Computed values

According to G0W0@ωB97X-D3(BJ)//ωB97X-D3(BJ), gaseous WFCl (name: chlorofluorotungsten) (remark: not checked against measurements; a ground state's spin is unsure) has a binding energy of occupied level 7, counted from the highest, with levels of like energy grouped of 17.2 eV, a binding energy of occupied level 8, counted from the highest, with levels of like energy grouped of 25.7 eV and a binding energy of occupied level 9, counted from the highest, with levels of like energy grouped of 36.6 eV.
According to G0W0@ωB97X-D3(BJ)//ωB97X-D3(BJ), gaseous MoCl5(SMe) (name: pentachloro(methanethiolato)molybdenum) (remark: not checked against measurements; spin-contaminated) has a binding energy of occupied level 7, counted from the highest, with levels of like energy grouped of 12.0 eV, a binding energy of occupied level 8, counted from the highest, with levels of like energy grouped of 12.3 eV, a binding energy of occupied level 9, counted from the highest, with levels of like energy grouped of 12.8 eV, a binding energy of occupied level 10, counted from the highest, with levels of like energy grouped of 13.1 eV, a binding energy of occupied level 11, counted from the highest, with levels of like energy grouped of 13.5 eV and a binding energy of occupied level 12, counted from the highest, with levels of like energy grouped of 13.6 eV.
According to G0W0@ωB97X-D3(BJ)//ωB97X-D3(BJ), gaseous Ti(NCO)(OMe)3 (name: (isocyanato)trimethoxotitanium) (remark: not checked against measurements) has a binding energy of occupied level 7, counted from the highest, with levels of like energy grouped of 15.5 eV, a binding energy of occupied level 8, counted from the highest, with levels of like energy grouped of 15.8 eV, a binding energy of occupied level 9, counted from the highest, with levels of like energy grouped of 15.8 eV, a binding energy of occupied level 10, counted from the highest, with levels of like energy grouped of 16.0 eV, a binding energy of occupied level 11, counted from the highest, with levels of like energy grouped of 16.8 eV and a binding energy of occupied level 12, counted from the highest, with levels of like energy grouped of 22.3 eV.
At the G0W0@ωB97X-D3(BJ)//ωB97X-D3(BJ) level, gaseous Al(vinyl)Cl (name: chloro(vinyl)aluminium) (remark: not checked against measurements) shows a binding energy of occupied level 7, counted from the highest, with levels of like energy grouped of 14.5 eV, a binding energy of occupied level 8, counted from the highest, with levels of like energy grouped of 16.1 eV, a binding energy of occupied level 9, counted from the highest, with levels of like energy grouped of 19.1 eV, a binding energy of occupied level 10, counted from the highest, with levels of like energy grouped of 24.3 eV and a binding energy of occupied level 11, counted from the highest, with levels of like energy grouped of 24.7 eV.
According to G0W0@ωB97X-D3(BJ)//ωB97X-D3(BJ), gaseous Ni(CO)(PMe3) (name: carbonyl(trimethylphosphine)nickel) (remark: not checked against measurements) has a binding energy of occupied level 7, counted from the highest, with levels of like energy grouped of 14.2 eV, a binding energy of occupied level 8, counted from the highest, with levels of like energy grouped of 14.6 eV, a binding energy of occupied level 9, counted from the highest, with levels of like energy grouped of 14.7 eV, a binding energy of occupied level 10, counted from the highest, with levels of like energy grouped of 15.4 eV, a binding energy of occupied level 11, counted from the highest, with levels of like energy grouped of 15.8 eV and a binding energy of occupied level 12, counted from the highest, with levels of like energy grouped of 17.9 eV.
According to G0W0@ωB97X-D3(BJ)//ωB97X-D3(BJ), gaseous AsCl2(NCO) (name: dichloro(isocyanato)arsine) has a binding energy of occupied level 7, counted from the highest, with levels of like energy grouped of 13.7 eV, a binding energy of occupied level 8, counted from the highest, with levels of like energy grouped of 14.7 eV, a binding energy of occupied level 9, counted from the highest, with levels of like energy grouped of 16.6 eV, a binding energy of occupied level 10, counted from the highest, with levels of like energy grouped of 16.8 eV and a binding energy of occupied level 11, counted from the highest, with levels of like energy grouped of 18.2 eV.
According to G0W0@ωB97X-D3(BJ)//ωB97X-D3(BJ), gaseous IrCl2 (name: iridium dichloride) (remark: not checked against measurements) has a binding energy of occupied level 7, counted from the highest, with levels of like energy grouped of 12.7 eV, a binding energy of occupied level 8, counted from the highest, with levels of like energy grouped of 12.7 eV, a binding energy of occupied level 9, counted from the highest, with levels of like energy grouped of 12.9 eV, a binding energy of occupied level 10, counted from the highest, with levels of like energy grouped of 14.5 eV, a binding energy of occupied level 11, counted from the highest, with levels of like energy grouped of 15.3 eV and a binding energy of occupied level 12, counted from the highest, with levels of like energy grouped of 15.9 eV.
At the G0W0@ωB97X-D3(BJ)//ωB97X-D3(BJ) level, gaseous Zr(SiMe3)Cl3 (name: trichloro(trimethylsilyl)zirconium) (remark: not checked against measurements) shows a binding energy of occupied level 7, counted from the highest, with levels of like energy grouped of 13.5 eV, a binding energy of occupied level 8, counted from the highest, with levels of like energy grouped of 13.9 eV, a binding energy of occupied level 9, counted from the highest, with levels of like energy grouped of 14.5 eV, a binding energy of occupied level 10, counted from the highest, with levels of like energy grouped of 15.6 eV, a binding energy of occupied level 11, counted from the highest, with levels of like energy grouped of 22.1 eV and a binding energy of occupied level 12, counted from the highest, with levels of like energy grouped of 23.0 eV.